Q: What does DFT-PBEsol give for Ti₃MoSi₄ (space group Pmmm) (+1.5% (001) biaxial strain)?
A: The volume is 14.3 Å³/atom.